Computed values

bare W(110), surface W atom (bonded to 10 W, and to N of the adsorbate; 0.1 Å above the adsorbate-free surface's top heavy atom; one of 2 alike) beside intact adsorbed NO, coverage 0.88 per nm² / r²SCAN ΔSCF on r²SCAN+rVV10 geometries (remark: its lab check passed, but had no case like this; at best metastable, as a reacted form is lower) / binding energy of the W 4f7/2 photoemission line (zero at the Fermi level, calibrated using one measured line): 31.24 eV / tungsten 4f7/2 core-electron binding energy shift (ΔCEBE) from the same level in the substrate: -0.15 eV / ΔBE_initial(W 4f7/2) vs. substrate peak: -0.01 eV / final-state contribution to the W 4f7/2 core-level shift relative to the substrate peak: -0.14 eV